With r²SCAN, we obtain for α-VIr [Cmmm] a number of electrons in occupied 3d states per V atom of 3.9, a band center ε_3d − E$_{F}$ of occupied V states of -2.25 eV, a number of electrons in occupied 5d states per Ir atom of 7.9 and a band center ε_5d − E$_{F}$ of occupied Ir states of -3.67 eV. Calculations on C$_{12}$H$_{15}$N$_{5}$O$_{5}$ [No. 2] with r2SCAN+rVV10 yield a number of electrons in occupied 2p states per N atom of 3.0 and an occupied N 2p band centre relative to the VBM of -5.73 eV. Calculations on C$_{24}$H$_{20}$N$_{2}$O$_{10}$ [No. 1] with r2SCAN+rVV10 yield a number of electrons in occupied 2p states per N atom of 3.5 and an occupied N 2p band centre relative to the VBM of -6.75 eV. Calculations on HfTiCu [I4mm] with r²SCAN yield a number of electrons in occupied 5d states per Hf atom of 3.2, a band center ε_5d − E$_{F}$ of occupied Hf states of -1.83 eV, a number of electrons in occupied 3d states per Ti atom of 2.9, a band center ε_3d − E$_{F}$ of occupied Ti states of -1.52 eV, a number of electrons in occupied 3d states per Cu atom of 9.6 and a band center ε_3d − E$_{F}$ of occupied Cu states of -3.58 eV. With r²SCAN, we obtain for Cu6Au2Zn [C2/m] a number of electrons in occupied 3d states per Cu atom of 9.8, a band center ε_3d − E$_{F}$ of occupied Cu states of -2.90 eV, a number of electrons in occupied 5d states per Au atom of 9.8, a band center ε_5d − E$_{F}$ of occupied Au states of -4.88 eV, a number of electrons in occupied 3d states per Zn atom of 10 and a band center ε_3d − E$_{F}$ of occupied Zn states of -7.68 eV. With r²SCAN, we obtain for Y$_{5}$AlSi$_{5}$ [No. 63] a number of electrons in occupied 4d states per Y atom of 2.2, a band center ε_4d − E$_{F}$ of occupied Y states of -2.10 eV, a number of electrons in occupied 3p states per Al atom of 2.2, a band center ε_3p − E$_{F}$ of occupied Al states of -3.39 eV, a number of electrons in occupied 3p states per Si atom of 3.0 and a band center ε_3p − E$_{F}$ of occupied Si states of -3.02 eV. Calculations on ScTi$_{5}$ [No. 189] with r²SCAN yield a number of electrons in occupied 3d states per Sc atom of 2.0, a band center ε_3d − E$_{F}$ of occupied Sc states of -1.30 eV, a number of electrons in occupied 3d states per Ti atom of 2.9 and a band center ε_3d − E$_{F}$ of occupied Ti states of -1.17 eV. With r²SCAN, we obtain for CaMg$_{3}$In$_{2}$ [No. 12] a number of electrons in occupied 5s states per In atom of 1.5, a band center ε_5s − E$_{F}$ of occupied In states of -5.72 eV, a number of electrons in occupied 5p states per In atom of 3.4 and a band center ε_5p − E$_{F}$ of occupied In states of -2.28 eV. Calculations on HfMoSn [No. 107] with r²SCAN yield a number of electrons in occupied 5d states per Hf atom of 3.0, a band center ε_5d − E$_{F}$ of occupied Hf states of -2.34 eV, a number of electrons in occupied 4d states per Mo atom of 5.5, a band center ε_4d − E$_{F}$ of occupied Mo states of -1.85 eV, a number of electrons in occupied 5s states per Sn atom of 1.2 and a band center ε_5s − E$_{F}$ of occupied Sn states of -8.42 eV. With r²SCAN, we obtain for Hf2ZrFe4Si4 [Immm] a number of electrons in occupied 3p states per Si atom of 3.1 and a band center ε_3p − E$_{F}$ of occupied Si states of -3.64 eV. With r2SCAN+rVV10, we obtain for C$_{6}$H$_{6}$Br$_{2}$Cl$_{2}$CuN$_{4}$ [No. 15] a number of electrons in occupied 1s states per H atom of 0.6, an occupied H 1s band centre relative to the VBM of -7.30 eV, a number of electrons in occupied 4p states per Br atom of 5.6, an occupied Br 4p band centre relative to the VBM of -1.31 eV, a number of electrons in occupied 3p states per Cl atom of 5.0 and an occupied Cl 3p band centre relative to the VBM of -3.94 eV. Calculations on BaAl2P2 [P21/c] with r²SCAN yield a number of electrons in occupied 5p states per Ba atom of 6.0, an occupied Ba 5p band centre relative to the VBM of -13.60 eV, a number of electrons in occupied 3p states per Al atom of 1.9, a number of electrons in occupied 3p states per P atom of 4.3 and an occupied P 3p band centre relative to the VBM of -2.68 eV. Calculations on MnZn$_{3}$ [No. 194] with r²SCAN yield a number of electrons in occupied 3d states per Mn atom of 5.8, a band center ε_3d − E$_{F}$ of occupied Mn states of -3.00 eV, a number of electrons in occupied 3d states per Zn atom of 10 and a band center ε_3d − E$_{F}$ of occupied Zn states of -7.71 eV. With r2SCAN+rVV10, we obtain for uzonite (As$_{4}$S$_{5}$) a number of electrons in occupied 4s states per As atom of 1.8, an occupied As 4s band centre relative to the VBM of -9.96 eV, a number of electrons in occupied 4p states per As atom of 2.8, a number of electrons in occupied 3p states per S atom of 4.4 and an occupied S 3p band centre relative to the VBM of -2.45 eV. Calculations on HfPd$_{6}$Zn [No. 123] with r²SCAN yield a number of electrons in occupied 5d states per Hf atom of 2.7, a band center ε_5d − E$_{F}$ of occupied Hf states of -3.05 eV, a number of electrons in occupied 4d states per Pd atom of 9.3, a band center ε_4d − E$_{F}$ of occupied Pd states of -2.75 eV, a number of electrons in occupied 3d states per Zn atom of 10 and a band center ε_3d − E$_{F}$ of occupied Zn states of -6.91 eV. Calculations on Li$_{2}$Mn$_{2}$Cl$_{7}$ [No. 12] with r2SCAN+U+rVV10 yield a number of electrons in occupied 3d states per Mn atom of 5.1, an occupied Mn 3d band centre relative to the VBM of -3.28 eV, a number of electrons in occupied 3p states per Cl atom of 5.6 and an occupied Cl 3p band centre relative to the VBM of -2.14 eV. With r²SCAN, we obtain for CFKO3Zn [No. 188] a number of electrons in occupied 3p states per K atom of 6.0, an occupied K 3p band centre relative to the VBM of -11.08 eV, a number of electrons in occupied 3d states per Zn atom of 10, an occupied Zn 3d band centre relative to the VBM of -3.96 eV, a number of electrons in occupied 2p states per C atom of 1.4 and an occupied C 2p band centre relative to the VBM of -6.03 eV. Calculations on WH$_{2}$Br$_{6}$ [No. 15] with r2SCAN+U+rVV10 yield a number of electrons in occupied 5d states per W atom of 4.4, an occupied W 5d band centre relative to the VBM of -3.38 eV, a number of electrons in occupied 1s states per H atom of 0.5, an occupied H 1s band centre relative to the VBM of -5.30 eV, a number of electrons in occupied 4p states per Br atom of 5.3 and an occupied Br 4p band centre relative to the VBM of -2.38 eV. With r²SCAN, we obtain for La2As4O9 [P-1] a number of electrons in occupied 4p states per As atom of 1.8, an occupied As 4p band centre relative to the VBM of -3.67 eV, a number of electrons in occupied 2p states per O atom of 4.9 and an occupied O 2p band centre relative to the VBM of -2.88 eV. With r2SCAN+rVV10, we obtain for Rb$_{3}$Sn$_{4}$Br$_{12}$ [No. 204] a number of electrons in occupied 4p states per Rb atom of 6.0, a band center ε_4p − E$_{F}$ of occupied Rb states of -10.83 eV, a number of electrons in occupied 5s states per Sn atom of 1.8, a band center ε_5s − E$_{F}$ of occupied Sn states of -5.70 eV, a number of electrons in occupied 5p states per Sn atom of 1.6 and a number of electrons in occupied 4p states per Br atom of 5.4. With r²SCAN, we obtain for ScZrNiZn [No. 216] a number of electrons in occupied 3d states per Zn atom of 9.9 and a band center ε_3d − E$_{F}$ of occupied Zn states of -7.48 eV. With r²SCAN, we obtain for PdZnInGa [No. 107] a number of electrons in occupied 4d states per Pd atom of 9.4, a band center ε_4d − E$_{F}$ of occupied Pd states of -3.53 eV, a number of electrons in occupied 3d states per Zn atom of 10, a band center ε_3d − E$_{F}$ of occupied Zn states of -7.74 eV, a number of electrons in occupied 5s states per In atom of 1.2 and a band center ε_5s − E$_{F}$ of occupied In states of -5.59 eV. With r²SCAN, we obtain for La2AuGe2 [C2/m] a number of electrons in occupied 5d states per La atom of 2.1, a band center ε_5d − E$_{F}$ of occupied La states of -2.31 eV, a number of electrons in occupied 4f states per La atom of 0.2, a band center ε_4f − E$_{F}$ of occupied La states of -1.82 eV, a number of electrons in occupied 5d states per Au atom of 9.5 and a band center ε_5d − E$_{F}$ of occupied Au states of -5.29 eV. With r²SCAN, we obtain for Sr3Ca3Ag4 [Amm2] a number of electrons in occupied 4d states per Ag atom of 9.9 and a band center ε_4d − E$_{F}$ of occupied Ag states of -5.01 eV. Calculations on LuSnSbO$_{6}$ [No. 149] with r²SCAN yield a number of electrons in occupied 2p states per O atom of 5.0 and an occupied O 2p band centre relative to the VBM of -2.02 eV. With r2SCAN+rVV10, we obtain for Li$_{2}$AlBr$_{5}$ [No. 58] a number of electrons in occupied 3p states per Al atom of 1.5, a number of electrons in occupied 4p states per Br atom of 5.5 and an occupied Br 4p band centre relative to the VBM of -1.44 eV. With r²SCAN, we obtain for Hf$_{3}$Zn$_{4}$Al$_{2}$ [No. 12] a number of electrons in occupied 5d states per Hf atom of 3.5, a band center ε_5d − E$_{F}$ of occupied Hf states of -2.11 eV, a number of electrons in occupied 3d states per Zn atom of 9.9, a band center ε_3d − E$_{F}$ of occupied Zn states of -7.50 eV, a number of electrons in occupied 3p states per Al atom of 2.9 and a band center ε_3p − E$_{F}$ of occupied Al states of -3.04 eV. Calculations on YNiPd2Ga4 [R-3m] with r²SCAN yield a number of electrons in occupied 4s states per Ga atom of 1.1, a band center ε_4s − E$_{F}$ of occupied Ga states of -7.05 eV, a number of electrons in occupied 4p states per Ga atom of 2.2 and a band center ε_4p − E$_{F}$ of occupied Ga states of -3.73 eV. With r²SCAN, we obtain for Sm$_{2}$Tc$_{2}$O$_{7}$ [No. 227] a number of electrons in occupied 5d states per Sm atom of 1.2, an occupied Sm 5d band centre relative to the VBM of -4.44 eV, a number of electrons in occupied 4d states per Tc atom of 4.7, an occupied Tc 4d band centre relative to the VBM of -3.44 eV, a number of electrons in occupied 2p states per O atom of 4.9 and an occupied O 2p band centre relative to the VBM of -3.98 eV. Calculations on RbMnBi [No. 129] with r2SCAN+rVV10 yield a number of electrons in occupied 4p states per Rb atom of 6.0, an occupied Rb 4p band centre relative to the VBM of -12.25 eV, a number of electrons in occupied 3d states per Mn atom of 5.4, an occupied Mn 3d band centre relative to the VBM of -3.33 eV, a number of electrons in occupied 6s states per Bi atom of 1.8 and an occupied Bi 6s band centre relative to the VBM of -10.35 eV. With r2SCAN+rVV10, we obtain for BaBiTe$_{2}$F [No. 129] a number of electrons in occupied 5s states per Te atom of 1.8, an occupied Te 5s band centre relative to the VBM of -10.06 eV, a number of electrons in occupied 5p states per Te atom of 4.6, an occupied Te 5p band centre relative to the VBM of -1.44 eV, a number of electrons in occupied 2p states per F atom of 5.7 and an occupied F 2p band centre relative to the VBM of -4.73 eV. Calculations on RbMg$_{2}$TlBi$_{2}$ [No. 99] with r2SCAN+rVV10 yield a number of electrons in occupied 4p states per Rb atom of 6.0, an occupied Rb 4p band centre relative to the VBM of -11.99 eV, a number of electrons in occupied 6s states per Tl atom of 1.9, an occupied Tl 6s band centre relative to the VBM of -5.82 eV, a number of electrons in occupied 6p states per Tl atom of 1.3 and a number of electrons in occupied 6s states per Bi atom of 1.8.